Calculated properties

At the ωB97M-V//ωB97X-D3(BJ) level, gaseous AsO2H (name: hydridodioxoarsenic) (remark: not checked against measurements) shows a VIE of 11.80 eV, an adiabatic IE of 11.34 eV, a vertical electron affinity EA_v of 0.73 eV and an EA (adiabatic) of 2.10 eV. At the r²SCAN molecular dynamics level, the O PKA in aluminium oxide (corundum-type, 4-fold Al coordination, 190-atom cell, T = 0 K, single 24.8 eV recoil event along [-0.77 -0.23 1 0.05], 53° from the vector to a bonded neighbor, aimed to pass 0.6 Å from the O atom 2.5 Å ahead) shows a displacement of the primary knock-on atom from its lattice site at 27.83 fs of 2.51 Å, a displacement of the primary knock-on atom from its lattice site at 42.07 fs of 2.93 Å, a displacement of the primary knock-on atom from its lattice site at 63.65 fs of 2.91 Å, a displacement of the primary knock-on atom from its lattice site at 92.97 fs of 2.67 Å, a displacement of the primary knock-on atom from its lattice site at 139.11 fs of 2.29 Å and a displacement of the primary knock-on atom from its lattice site at 210.23 fs of 2.48 Å. At the RPBE level, Sc substituting for Ti in C54 titanium disilicide (remark: not checked against measurements) shows an algebraically smallest eigenvalue of Pij, the elastic dipole tensor (positive if the crystal expands) of 4.7 eV, an intermediate eigenvalue of the elastic dipole tensor (positive for lattice expansion) of 5.6 eV and a maximum eigenvalue of the elastic dipole tensor Pij (positive = expansive) of 7.5 eV. At the r²SCAN+rVV10//rev-vdW-DF2 level, C6H6 adsorbed on the Mo(111) surface (remark: the same calculation in rev-vdW-DF2 missed its lab check on binding energies) shows a Gibbs free energy change on adsorption (harmonic) at 200 °C and 10 Pa of -1.13 eV, a Gibbs free energy change on adsorption (harmonic) at 300 °C and 10 Pa of -0.88 eV and a Gibbs free energy change on adsorption (harmonic) at 400 °C and 10 Pa of -0.63 eV. At the B3LYP-D4/C-PCM with 12 explicit outer waters level, aqueous [Co(H2PO4)2(H2O)4] (octahedral, quartet, ligand bound by 2 phosphoryl O, protonated at phosphoryl O ×4; ligand, in any protonation state: phosphate) shows a mean Co–O_phosphoryl distance of 2.122 Å, a mean Co–O(water) bond distance of 2.147 Å, a number of H-bonds donated by the solute to the outer waters of 8 and a total number of HBs accepted from the outer solvating waters of 7. At the r2SCAN level, a Zn atom (bonded to 4 O; 3.92 Å from the defect) at an O vacancy (charge +2; the missing O was bonded to 3 In and 1 Zn; nearest metals Zn at 1.9 Å, In at 2.3 Å, In at 2.4 Å, In at 2.6 Å and In at 3.4 Å) in amorphous mixed oxide of indium, gallium and zinc in the atomic proportions 3:1:2 (remark: not checked against measurements; a learned potential made the glass; includes a lasting rearrangement of the glass; without the cell's charged background, about 0.2 eV higher per unit of positive charge; with the core hole its sign may differ) shows a Zn 1s XPS binding energy shift (initial-state approximation) referenced to the mean of all Zn sites in the defect-free film of 0.28 eV and a Zn 1s binding energy shift in the initial-state approximation, relative to the same atom without the defect of -0.15 eV. At the LDA level, polar orthorhombic (Pca21) ZrO2 with Gd on 3.12% of the cation sites and Nb on 3.12% of the cation sites (stress-free, one quasi-random Zr30GdNbO64 cell) (remark: not checked against measurements) shows a lattice parameter a of 5.218 Å, a unit-cell dimension along the b axis of 5.023 Å and a c-axis lattice parameter of 5.038 Å. According to transition-state theory on r²SCAN+rVV10, the reaction O-[C5H15N2Si]* + Hf(NMe2)4 → O-Hf(NMe2)3* + [C5H15N2Si]NMe2 (Hf(NMe2)4 = tetrakis(dimethylamido)hafnium) at a full inhibitor layer of tris(dimethylamino)(methyl)silane (bound by SiMe(NMe2)3 + H* → SiC5H15N2* + C2H7N; 1.4 per nm²) on a-SiO2 with an OH site density of 4.1 sites/nm² (A = 1.45 nm², P = 10 Pa) (remark: not checked against measurements; from a constrained structure, not a true saddle; one patch of a glass that a learned potential made; the slab has a lower form; the true top may be higher; with estimated vibrations) has a log10 of the prefactor of the reaction from the adsorbed state in s⁻¹ at 250 °C of 9.6 and a log10 of the first-order rate constant for reaction of the adsorbed species, in s⁻¹, at 250 °C of -5.1. According to transition-state theory on ωB97M-V//r²SCAN+rVV10, the reaction Ru(C6H6)(chd) → Ru(C6H6)* + chd (Ru(C6H6)(chd) = (benzene)(1,3-cyclohexadiene)ruthenium) on a-Ta2O5 with an OH site density of 4.7 sites/nm² (A = 1.27 nm², P = 10 Pa) (remark: r2SCAN+rVV10 missed its lab check on sticking probabilities; a lower path may exist; one patch of a glass that a learned potential made; the saddle may be that of another motion; the slab has a lower form; with estimated vibrations) has a log₁₀ of the net reaction rate per surface site (s⁻¹) at 150 °C, side reactions ignored of -15.7, a log₁₀ of the net reaction rate per surface site (s⁻¹) at 250 °C, side reactions ignored of -12.3, a log₁₀ of the net reaction rate per surface site (s⁻¹) at 350 °C, side reactions ignored of -10.6 and a log₁₀ of the net reaction rate per surface site (s⁻¹) at 450 °C, side reactions ignored of -9.3. At the ωB97M-V/C-PCM//B3LYP-D4 level, the aqueous cleavage of the Si-O bond of Si(OSiH3)2(CH3)-OSiH3 (a cluster model of a low-k organosilicate) by F⁻ with NH4⁺ (3 further explicit waters, etchant at 1 mol/L, its parts already together, an alternative to the lowest path found, associative path) (remark: this method missed its lab check) shows an activation free energy at 25 °C (largest rise from the reactants or any earlier minimum) of 78.8 kJ/mol. At the r²SCAN+rVV10 level, Ga-doped wurtzite Al0.75Sc0.25N with Ga on 16.7% of cation sites (no applied stress, one quasirandom Al28Sc12Ga8N48 supercell, single-domain homogeneous reversal by way of the h-BN-type structure) shows a cell volume per cation at the saddle point of 21.62 Å³, a c/a ratio in the transition-state geometry of 1.275 and a calculated band gap (at the transition state) of 2.32 eV. According to PBEsol (partly with r²SCAN force constants) + T-matrix and Boltzmann transport, K on C's site in 3C-SiC (F-43m) (charge +3, no free-carrier scattering, 1e20 defects/cm³) (remark: the same calculation in r2SCAN missed its lab check on dopants that give free carriers; the defect's scattering is probably a little low; from a small supercell, whose images affect the defect strongly) has a mean inverse phonon lifetime at 2 THz from defect-induced force-constant changes alone of 0.76 ns⁻¹, a mean inverse phonon lifetime at 3 THz from defect-induced force-constant changes alone of 8.2 ns⁻¹, a mean inverse phonon lifetime at 4 THz from defect-induced force-constant changes alone of 390 ns⁻¹, a mean inverse phonon lifetime at 6 THz from defect-induced force-constant changes alone of 57 ns⁻¹, a mean inverse phonon lifetime at 8 THz from defect-induced force-constant changes alone of 150 ns⁻¹ and a mean inverse phonon lifetime at 12 THz from defect-induced force-constant changes alone of 170 ns⁻¹. According to PBEsol on HSE06 geometries, Ni substituting for In in bixbyite indium sesquioxide (charge -1, spin 1, on the In site with 6 O at a mean 2.18 Å, about S6 symmetry, nucleus: Ni with 6 O at 2.15 Å, part of the defect and with the most spin) has an atomic spin population (Voronoi partitioning) of 1.637 electrons. At the scalar-relativistic r²SCAN level, a free pair of neutral aluminum and nickel atoms (lowest electronic state found, head-on collision, vs. center-of-mass energy) (remark: not checked against measurements) shows a distance of closest approach r0 at E = 1 eV of 1.590 Å, a distance of closest approach r0 at E = 3 eV of 1.496 Å, a distance of closest approach r0 at E = 10 eV of 1.316 Å, a distance of closest approach r0 at E = 30 eV of 1.105 Å, a distance of closest approach r0 at E = 100 eV of 0.873 Å and a distance of closest approach r0 at E = 300 eV of 0.663 Å. At the harmonic transition-state theory on rev-vdW-DF2 level, the elementary step CCHCHC(C)O* + * → CCHCHCO* + C* on Ir(211) (remark: this method missed its lab check on barriers; the barrier may be far too high, as the path may not begin at the reactant's lowest pose) shows a log10 k_fwd (s⁻¹) at 200 °C of -2.6, a log10 k_fwd (s⁻¹) at 300 °C of 0.3, a log10 k_fwd (s⁻¹) at 400 °C of 2.4 and a log10 of the backward rate constant in site⁻¹ s⁻¹ at 300 °C and unit coverages of -1.2. According to r²SCAN-D4//PBE0-D3(BJ), the gas-phase reaction Al(CH3)2F → Al(CH2)F + CH4 (remark: not checked against measurements; the program warned about an electronic state) has a molar enthalpy of reaction at 298 K of 296.3 kJ/mol.